First-principles data

* ScAu2Sn [P4/mmm, No. 123]: HISS+SOC density of states within about 0.2 eV of the Fermi energy 0.416 states/eV per atom, average Fermi velocity 7.468 10⁵ m/s
* HgInPTe [R3m, No. 160], biaxial ε∥ = -1.5%, (10-10) plane: DFT-r2SCAN calculated VBM–CBM gap 0.00 eV